triclinic RbAlBr$_{3}$Cl$_{3}$ (#1) by DFT-LDA (remark: doubtful: it includes the strain energy of another functional's geometry) → energy of mixing ΔE$_{mix}$ (reference states: RbAlBr$_{6}$ and RbAlCl$_{6}$, both in space group P1) 6.918 meV per atom